compound	system	functional	remark	Si 2p3/2 core ionization energy (relative to the vacuum level of the surface with no adsorbate, calibrated using one experimental peak) [eV]	binding energy offset of the silicon 2p3/2 photoemission peak from the substrate's own peak [eV]
amorphous SiO2 with 4.1 OH per nm²	Si atom (in SiH3; bonded to 3 H, and to O of the surface) of the adsorbed product of the step O-H* + Si2H6 → O-SiH3* + SiH4, coverage 0.69 per nm²	HSE06 ΔSCF on r2SCAN+rVV10 geometries	its lab check passed, but had no case like this; one small patch, and a learned potential made the glass; the surface is metastable, as it has a lower form; the product may have lower forms	107.39	-1.52